DFT results

Ni3Pt8Be (space group P-3m1)
functional: r2SCAN
shear modulus of elasticity: 85 GPa
modulus of elasticity in tension: 227 GPa

scandium titanium oxide Sc<sub>2</sub>Ti<sub>2</sub>O<sub>7</sub> (space group C2/m)
functional: HSE06
mean atomic volume: 13.0 Å3/atom